DFT results

With rev-vdW-DF2, we obtain for the CH₂CCHCC adsorbate on the Al/Rh-terminated RhAl(110) facet a Bader charge on the adsorbate (net) of -1.96 e, a ΔΦ_ads at an area of 1.01 nm² per adsorbate of -0.29 eV and a highest harmonic wavenumber of the adsorbate of 3074 cm⁻¹.
Calculations on Hf(OiPr)4 adsorbed on β-Si3N4(0001) with 6.0 F and 6.0 NH per nm² (coverage 0.67 per nm², intact) with r2SCAN+rVV10 yield a Bader charge on the adsorbate (net, positive for electron loss) of 0.04 e and a change in vacuum level on adsorption of -0.56 eV.
Calculations on O₂ adsorption on Ge(100)-2×1 with a single H on each atom of every dimer (molecular adsorption, coverage 0.78 nm⁻²) with r2SCAN+rVV10 (remark: at best metastable, as a reacted form is lower in r2SCAN+rVV10; a bond of the surface opens) yield a Bader charge on the adsorbate (net, positive for electron loss) of -1.31 e, a change in vacuum level on adsorption of 0.21 eV and a magnitude of the net Hirshfeld spin moment on the adsorbate of 0.00 Bohr magnetons.
With r2SCAN+rVV10, we obtain for ZnCl₂ on the clean bixbyite In₂O₃(111) surface (molecular adsorption, coverage 0.56 nm⁻²) a Bader charge on the adsorbate (net, positive for electron loss) of -0.09 e and a change in vacuum level on adsorption of 0.59 eV.
Calculations on aniline adsorbed on Si0.5Ge0.5(100)-(2×1), with one H on each dimer atom (molecular adsorption, coverage 0.82 nm⁻²) with r2SCAN+rVV10 (remark: one random arrangement of the alloy) yield a Bader charge on the adsorbate (net, positive for electron loss) of 0.00 e and a change in vacuum level on adsorption of -0.05 eV.
Calculations on Sc(C2H5)Br2 adsorbed on Al/Sc-terminated Al3Sc(111) with rev-vdW-DF2 yield a Bader charge on the adsorbate (net) of -0.49 e, a ΔΦ_ads at an area of 1.16 nm² per adsorbate of -0.08 eV and a highest harmonic wavenumber of the adsorbate of 2997 cm⁻¹.
Calculations on EtSH adsorbed on Si(111), with one Cl on each top Si atom (coverage 0.87 per nm², intact) with r2SCAN+rVV10 yield a Bader charge on the adsorbate (net, positive for electron loss) of 0.01 e and a change in vacuum level on adsorption of 0.19 eV.
With rev-vdW-DF2, we obtain for adsorbed SiH₂N(CH₃)₂ on Ni–Si-terminated NiSi(010) (lattice constants ordered b < a < c) a Bader charge on the adsorbate (net) of -0.22 e, a ΔΦ_ads at an area of 1.16 nm² per adsorbate of -0.84 eV and a highest harmonic wavenumber of the adsorbate of 3009 cm⁻¹.
With r2SCAN+rVV10, we obtain for hydroxylated anatase TiO₂(001) (4.7 terminal OH per nm²) with adsorbed ZrCl₄ (molecular adsorption, coverage 0.78 nm⁻²) (remark: the real surface's reconstruction is left out) a Bader charge on the adsorbate (net, positive for electron loss) of 0.00 e and a change in vacuum level on adsorption of 0.45 eV.
Calculations on SiH₂CH₃ on Si-terminated tetragonal MoSi₂(112) with 14.5 preadsorbed F atoms per nm² (surface cell area 1.24 nm²) with rev-vdW-DF2 (remark: the surface itself rearranges; the layer has a lower arrangement that the search missed; may include a further rebuilding of the surface) yield a Bader charge on the adsorbate (net) of 0.39 e, an adsorbate-induced work function change of -0.58 eV and a highest harmonic wavenumber of the adsorbate of 3081 cm⁻¹.
Calculations on surface-bound CuH on aluminum-terminated θ-CuAl₂(001) with rev-vdW-DF2 yield a Bader charge on the adsorbate (net) of -1.29 e, a ΔΦ_ads at an area of 1.46 nm² per adsorbate of 0.20 eV and a highest harmonic wavenumber of the adsorbate of 1326 cm⁻¹.
Calculations on AlMe2(OiPr) adsorbed on bare Ta(110) (coverage 0.81 per nm², intact) with r2SCAN+rVV10 (remark: at best metastable, as a reacted form is lower in r2SCAN+rVV10) yield a Bader charge on the adsorbate (net, positive for electron loss) of -0.57 e and a work function shift upon adsorption of -0.86 eV.
With rev-vdW-DF2, we obtain for Mo(CO)6 adsorbed on Mo(110) precovered with 4.6 O per nm² (1.75 nm² cell) a Bader charge on the adsorbate (net) of -2.67 e, an adsorbate-induced work function change of 0.20 eV and a highest harmonic wavenumber of the adsorbate of 2040 cm⁻¹.
With r2SCAN+rVV10, we obtain for atomic F adsorbed on hydroxylated monoclinic HfO₂(001) (bridging OH: 7.6 nm⁻²) (0.95 adsorbates per nm²) (remark: a bond of the surface opens) a Bader charge on the adsorbate (net, positive for electron loss) of -0.77 e, a change in vacuum level on adsorption of 0.02 eV and a magnitude of the net Hirshfeld spin moment on the adsorbate of 0.00 Bohr magnetons.
With r2SCAN+rVV10, we obtain for the CF₂/RuAl(110) adsorption system with a bare substrate (molecular adsorption, coverage 1.00 nm⁻²) (remark: at best metastable, as a reacted form is lower in r2SCAN+rVV10) a Bader charge on the adsorbate (net, positive for electron loss) of -0.62 e and a work function shift upon adsorption of 0.31 eV.
Calculations on adsorbed SiBrI₂ on the silicon-terminated (210) surface of TiSi (indexed with b < c < a) with rev-vdW-DF2 (remark: some starts fell apart, so it may be short-lived) yield a Bader charge on the adsorbate (net) of -0.69 e, a ΔΦ_ads at an area of 0.97 nm² per adsorbate of 0.38 eV and a highest harmonic wavenumber of the adsorbate of 374 cm⁻¹.
Calculations on Sn(NMe2)4 adsorbed on hydroxylated hexagonal La2O3(0001), with 10.0 OH per nm² (molecular adsorption, coverage 0.83 nm⁻²) with r2SCAN+rVV10 (remark: one of several forms of this termination; the surface is metastable, as it has a lower form; a bond of the surface opens) yield a Bader charge on the adsorbate (net, positive for electron loss) of -0.12 e and a change in vacuum level on adsorption of 0.88 eV.
Calculations on C₂H₆ adsorbate on clean α-quartz SiO₂(0001), siloxane-terminated (molecular adsorption, coverage 0.70 nm⁻²) with r2SCAN+rVV10 yield a Bader charge on the adsorbate (net, positive for electron loss) of 0.00 e and a change in vacuum level on adsorption of 0.00 eV.
With r2SCAN+rVV10, we obtain for ZrCl4 adsorbed on AlN(0001), with NH2 on three in four of the top Al atoms and NH3 on the rest (coverage 1.00 per nm², intact) (remark: the slab has an unscreened polarization field) a Bader charge on the adsorbate (net, positive for electron loss) of -0.25 e and a change in vacuum level on adsorption of 2.80 eV.
Calculations on SnCl₄ on clean Ir(111) (molecular adsorption, coverage 0.98 nm⁻²) with r2SCAN+rVV10 (remark: partly dissociated, with a bond stretched by over 18%; at best metastable, as a reacted form is lower in r2SCAN+rVV10) yield a Bader charge on the adsorbate (net, positive for electron loss) of -0.81 e and a work function shift upon adsorption of -0.07 eV.
With r2SCAN+rVV10, we obtain for benzaldehyde adsorbed on bare W(110) (coverage 0.88 per nm², intact) a Bader charge on the adsorbate (net, positive for electron loss) of -1.85 e and a work function shift upon adsorption of -0.76 eV.
With rev-vdW-DF2, we obtain for RuH(PF₃)₃ on CsCl-type RuSi(110) terminated by both Ru and Si a Bader charge on the adsorbate (net) of -0.41 e, a ΔΦ_ads at an area of 1.7 nm² per adsorbate of 0.16 eV and a highest harmonic wavenumber of the adsorbate of 1310 cm⁻¹.
With r2SCAN+rVV10, we obtain for ZnEt2 adsorbed on bare rutile SnO2(110) (coverage 0.78 per nm², intact) (remark: the gap nearly closes, so it's sensitive to the cell and method; at best metastable, as a reacted form is lower in r2SCAN+rVV10) a Bader charge on the adsorbate (net, positive for electron loss) of 0.76 e, a change in vacuum level on adsorption of -1.56 eV and a magnitude of the net Hirshfeld spin moment on the adsorbate of 0.96 Bohr magnetons.
With r2SCAN+rVV10, we obtain for SiMe2(NMe2)2 adsorbed on Ru(0001), with a quarter layer of O in hcp hollows (2×2) (molecular adsorption, coverage 0.99 nm⁻²) a Bader charge on the adsorbate (net, positive for electron loss) of 0.26 e and a work function shift upon adsorption of -1.40 eV.
With r2SCAN+rVV10, we obtain for CHF₃/m-ZrO₂(1̄11) (clean surface) (molecular adsorption, coverage 0.75 nm⁻²) a Bader charge on the adsorbate (net, positive for electron loss) of -0.03 e and a change in vacuum level on adsorption of -0.07 eV.
Calculations on the CH₃CHC adsorbate on the N/Ti-terminated TiN(100) facet with rev-vdW-DF2 yield a Bader charge on the adsorbate (net) of -0.19 e, a ΔΦ_ads at an area of 1.07 nm² per adsorbate of 0.10 eV and a highest harmonic wavenumber of the adsorbate of 3006 cm⁻¹.
Calculations on Et2Zn on a clean Cu(111) surface (molecular adsorption, coverage 0.67 nm⁻²) with r2SCAN+rVV10 (remark: at best metastable, as a reacted form is lower in r2SCAN+rVV10) yield a Bader charge on the adsorbate (net, positive for electron loss) of -0.03 e and a work function shift upon adsorption of -0.40 eV.
With r2SCAN+rVV10, we obtain for NH₂ on fluorinated α-Al₂O₃(0001) with 15.3 bridging F/nm² (molecular adsorption, coverage 0.73 nm⁻²) a Bader charge on the adsorbate (net, positive for electron loss) of 0.01 e, a change in vacuum level on adsorption of -0.33 eV and a magnitude of the net Hirshfeld spin moment on the adsorbate of 0.98 Bohr magnetons.
With rev-vdW-DF2, we obtain for CH₂NHC_ads on nickel (111) a Bader charge on the adsorbate (net) of -0.43 e, a ΔΦ_ads at an area of 0.85 nm² per adsorbate of -0.91 eV and a highest harmonic wavenumber of the adsorbate of 3362 cm⁻¹.
With rev-vdW-DF2, we obtain for SiOCH3 adsorbed on Si-terminated NbSi2(10-12) a Bader charge on the adsorbate (net) of -0.10 e, a ΔΦ_ads at an area of 1.53 nm² per adsorbate of -0.32 eV and a highest harmonic wavenumber of the adsorbate of 3033 cm⁻¹.
Calculations on SiH3(NMe2) adsorbed on a free monolayer of h-BN (molecular adsorption, coverage 0.74 nm⁻²) with r2SCAN+rVV10 yield a Bader charge on the adsorbate (net, positive for electron loss) of 0.00 e and a change in vacuum level on adsorption of -0.05 eV.
Calculations on Mo(NH)(PF3) adsorbed on Mo/N-terminated β-Mo2N(001) with rev-vdW-DF2 (remark: some starts fell apart, so it may be short-lived) yield a Bader charge on the adsorbate (net) of -1.05 e, a ΔΦ_ads at an area of 1.08 nm² per adsorbate of 0.15 eV and a highest harmonic wavenumber of the adsorbate of 3366 cm⁻¹.